Task: estimate the LAK on r2SCAN geometries result for an O atom (bonded to 3 In; 2.63 Å from the defect) at interstitial H (charge -1; as H on metal; nearest metals In at 1.9 Å, In at 2.0 Å, In at 2.7 Å, In at 2.9 Å and In at 3.5 Å) in amorphous multicomponent oxide with In, Ga and Zn cations in a mole ratio of 4:1:1 (remark: such values missed their lab check; a learned potential made the glass; usually not the lowest form at this charge).
Answer: ¹⁷O quadrupole coupling constant (C_Q) 3.52 MHz

Task: estimate the HSE06-D3(BJ)//r2SCAN+rVV10 with a ωB97M-V cluster correction result for the reaction O-SiH2Me* + H2O → O-SiHMe(OH)* + H2 (co-reactant's ligand exchange; following O-H* + SiH3Me → O-SiH2Me* + H2; the grafted Si is bonded to one O of the surface) on OH-terminated α-cristobalite SiO₂(101) with 4.9 OH nm⁻² as single silanols (simulation cell of area 1.63 nm²) (remark: not checked against measurements).
Answer: adsorption energy E_ads of the reactant (negative = exothermic) -0.65 eV, energy of the separated products relative to the separated reactants -1.37 eV, reaction energy ΔE_r before product desorption, referenced to the separated reactants -1.44 eV and desorption energy E_des of the gaseous product 0.08 eV

Task: estimate the r2SCAN + transition-state theory with r2SCAN vibrations result for WSi2 (I4/mmm) (stoichiometric crystal) (remark: this method missed its lab check on diffusion in compounds; uses lower magnetic states in which it wasn't relaxed; may not be converged with the cell's size; a lower path may exist).
Answer: in-plane (basal) diffusion activation energy Q at 300 °C for net transport of entire formula units (not tracer diffusion) 6.65 eV, common logarithm of the basal-plane net-transport diffusivity (not the tracer value) of whole formula units in cm²/s at 100 °C -88.4, common logarithm of the basal-plane net-transport diffusivity (not the tracer value) of whole formula units in cm²/s at 300 °C -57.1, common logarithm of the basal-plane net-transport diffusivity (not the tracer value) of whole formula units in cm²/s at 400 °C -48.4, D_0 for net transport of whole formula units (not tracer), ⟂ c 20 cm²/s and basal-plane activation volume for net diffusive transport of whole formula units (not tracer diffusion) 1.31 atomic volumes

Q: What does r²SCAN give for Li on Ni's site in Ni2Al3 (P-3m1) (rich limits set by the pure elements or spontaneous vacancies, ignoring other compounds) (remark: not checked against measurements)?
A: The dissolution energy of Li from bulk Li (Ni-rich) is 1.67 eV and the dissolution energy of Li from bulk Li (Al-rich) is 0.08 eV.

Task: estimate the r²SCAN result for the recoil ejection of WF2 from the surface of surface obtained by adding 4.7 F atoms per nm² to bare W(110) (kick along the outward normal to the group WF2 as a whole with ligands that it shared with its neighbours, which has 10 W-W and 3 F-W bonds to the surface and whose W lies 1.52 Å below the highest atom, 0.85 nm² cell at 0 K) (remark: this method missed its lab check on differences between elements' cohesive energies).
Answer: rigid separation energy of neutral WF₂ from the surface (no atoms relaxed) 13.01 eV

Task: estimate the r²SCAN result for an O atom (bonded to 2 In and 2 Zn; 3.24 Å from the defect) at interstitial H (charge -1; as a hydroxyl; nearest metals Ga at 2.3 Å, Zn at 2.4 Å, Zn at 2.5 Å, Zn at 2.6 Å and In at 2.6 Å) in InGaZnO₄ (amorphous, quench rate = 3 K/ps) (remark: not checked against measurements; a learned potential made the glass; it may ionize in a larger cell; metals trap two of the electrons, and in HSE06 such forms are almost never as stable as charge +1; without the cell's charged background, about 0.2 eV higher per unit of positive charge; with the core hole its sign may differ).
Answer: initial-state O 1s core-level binding energy shift relative to the O average in the defect-free film -0.16 eV and O 1s BE shift (initial state only, same atom, defective minus pristine) 0.08 eV

Task: estimate the r2SCAN+rVV10 result for the band of the Si-B stretch of BH2 bonded to Si (one mode per cell) at the reacting site after the step BH3(g) → BH2* + H* (at two neighbouring top atoms (bare Si and bare Si)) on Si(111) with adsorbed H covering the rest of the surface (simulation cell of 1.2 nm²) (remark: not checked against measurements; the product may have lower forms).
Answer: out-of-plane IR intensity per cell 2.0 km/mol

Task: estimate the TASK on r2SCAN+rVV10 geometries result for a tetragonal PbZr₀.₅Ti₀.₅O₃(001) thin film (space group P4mm) with gold (001) top and bottom electrodes shorted together (17 cation monolayers, terminated by (Zr,Ti)O₂ planes, ordered alloy, strained fcc Au fitted to the film, sharp single-domain model) (remark: the same calculation in HSE06 missed its lab check; sensitive to the k-mesh).
Answer: Φ_n (P pointing away from the interface) 2.39 eV, electron Schottky barrier height with polarization pointing toward the interface 0.99 eV, hole SBH at the interface on the tail side of the polarization vector 1.03 eV and Schottky barrier for holes Φ_Bp (P toward the contact) 2.43 eV

Task: estimate the LDA result for Sn-doped polar orthorhombic ZrO₂ (Pca2₁) with Sn on 6.25% of cation sites ((111) film, -2% biaxial strain, Zr₃₀Sn₂O₆₄ SQS cell, single domain, axis 1 = long axis, axis 3 ∥ P (fluorite reference)) (remark: not checked against measurements).
Answer: d33,f along the film normal -3.12 pm/V

Q: What does r2SCAN on PBEsol geometries give for random substitution of tantalum by zirconium in tantalum (No. 229) (concentration of 12.0 per 100 host sites)?
A: The approximate Ta share of the projected DOS at the Fermi level is 91 % and the approximate Zr share of the projected DOS at the Fermi level is 9 %.

Task: estimate the r2SCAN-D4//ωB97X-D3(BJ) result for gaseous HfO (name: hafnium monoxide) (remark: includes a large, rough spin-orbit shift).
Answer: electron affinity E(optimized neutral) − E(optimized anion) 0.99 eV

Task: estimate the DD-RSH-CAM result for Be on In's site in InAl3As4 (P-43m) (an ordered alloy) (remark: this method missed its lab check).
Answer: highest stable defect charge state 0.00 e and lowest stable charge state -1 e

Q: What does r²SCAN give for an ordered alloy formed by replacing 1 out of every 16 Mo atoms with Sn in molybdenum (No. 229) (Mo₁₅Sn (Pm-3m), neutral cell, [100] uniaxial tension with lateral and shear stresses relaxed) (remark: not checked against measurements; earlier instabilities weren't tested)?
A: The ideal tensile strength (first maximum of the true stress) is 24.1 GPa, the nominal tensile strain at the stress maximum is 12.5 % and the Δσ_ideal/σ_ideal(pure host) is -23.7 %.

Task: estimate the PBEsol result for the band of the antisymmetric Cu-O stretch of O bonded to three Cu and Hf (one mode per cell) at the reacting site after the step HfCl4 → HfCl3* + Cl* on bare Cu2O(111) (1.2 nm² cell) (remark: another termination may be more stable; the product may have lower forms).
Answer: average length of the bonds undergoing the stretching vibration 1.857 angstrom

Task: estimate the HSE06 result for Ti_ad on free-standing 1L 2H-WSe₂ at ε_biax = −2% (remark: the same atoms are lower as another defect; such values missed their lab check).
Answer: (+/0) level relative to the valence band maximum 1.25 eV, (+/0) level's depth below the conduction band minimum 0.90 eV, defect level ε(+1/0) with respect to the vacuum level -4.15 eV, (0/-) level relative to the valence band maximum 2.43 eV, (0/-) level's depth below the conduction band minimum -0.28 eV and defect level ε(0/-1) with respect to the vacuum level -2.97 eV

Q: What does DD-PBE0 on HSE06 geometries give for Hf incorporated on the Al sublattice neighboring an Al vacancy defect in theta-alumina (net charge +1, spin state S = 3/2, lattice sites: Al (4 × O, d_avg = 1.77 Å) and Al (4 × O, d_avg = 1.77 Å), symmetry ~Cs) (remark: the ground state is unsure)?
A: The total net spin on aluminum atoms is -0.04 electrons, the total net spin on hafnium atoms is -0.01 electrons and the total net spin on oxygen atoms is 3.04 electrons.